Computed values

MgRhZn(001) (space group I4/mmm), 20.4 Å film; GGA-PBEsol; WF 3.8 eV
ZnPb2SnSe2S2 (space group P21/m); GGA-PBEsol; volume 26 Å³ per atom